{"compound": "gas-phase ligand-exchange reaction RuOF4 + AlI3 → RuOF3I + AlFI2", "method": "ωB97X-D3(BJ)", "r_Ru–I (new bond in product 1) [angstrom]": 2.52, "Ru-I Mayer BO (bond formed, product 1)": 1.15, "first product's Hirshfeld charge on ruthenium [e]": 0.83, "Al–F internuclear separation for the new bond in the second-listed product [angstrom]": 1.64, "MBO of the newly formed Al–F bond in product 2": 1.14, "charge on the aluminum centre in the second product by Hirshfeld partitioning [e]": 0.50}